Simulation summary

DFT (PBEsol) run on Ru2Ir2Co (R3m), (11-20) surface plane, 5.3 Å film finished: surface energy = 3.2 J/m²
PET-OMat-S (machine-learned potential) run on RhAl6Ge2 (P-62m), (10-10) surface plane, 17.5 Å film finished: surface energy = 0.6 J/m²
MACE-MPA-0 (machine-learned potential) run on Pd3CuGa2 (Ibam), (010) surface, 6.6 Å film finished: surface energy = 0.9 J/m²
PET-OMat-S (machine-learned potential) run on YGeS (I4/mmm), (100) surface plane, 3.7 Å film finished: surface energy = 0.7 J/m²
vdW-DF-C09 run on ilmenite-type ZnSnO3, (10-11) surface plane, 17.5 Å film (remark: doubtful: it includes the strain energy of another functional's geometry) finished: surface energy = 2.1 J/m²
optB86b-vdW run on MnAl (Pm-3m), (110) surface plane, 14.4 Å film (remark: doubtful: it includes the strain energy of another functional's geometry) finished: surface energy = 2.0 J/m²
DFT (r2SCAN) run on Ti3Au4 (I4/mmm), (100) surface plane, 6.7 Å film (remark: doubtful) finished: surface energy = 1.9 J/m²
DFT (r2SCAN) run on ZrNbMn4 (P-3m1), (10-10) surface, 12.5 Å film finished: surface energy = 2.1 J/m²
HISS run on ullmannite-type IrSbS, (001) surface plane, 15.1 Å film (remark: doubtful: it includes the strain energy of another functional's geometry) finished: surface energy = 1.4 J/m²
DFT (r2SCAN) run on AmCl3 (P63/m), (10-10) surface plane, 12.7 Å film (remark: doubtful: it includes the strain energy of another functional's geometry) finished: surface energy = 0.0 J/m²
mBEEF run on Ba2SnBi2 (Immm), (001) surface plane, 10.2 Å film (remark: doubtful: it includes the strain energy of another functional's geometry) finished: surface energy = 0.6 J/m²
vdW-DF run on SrPdAgAs2 (P4/nmm), (100) surface, 6.6 Å film (remark: doubtful: it includes the strain energy of another functional's geometry) finished: surface energy = 0.8 J/m²
DFT (PBEsol) run on Zr5MoRh4 (P4/mmm), (101) surface plane, 12.9 Å film finished: surface energy = 2.5 J/m²
hybrid DFT (HSE06) run on NiAgAl3 (R3m), (11-20) surface plane, 8.5 Å film (remark: doubtful: it includes the strain energy of another functional's geometry) finished: surface energy = 1.1 J/m²
DFT (r2SCAN) run on Cu2GaAsSe4 (I-42m), (100) surface plane, 5.7 Å film finished: surface energy = 0.5 J/m²
vdW-DF-cx run on AuCuSn3 (P-1), (110) surface, 7.6 Å film (remark: doubtful: it includes the strain energy of another functional's geometry) finished: surface energy = 0.8 J/m²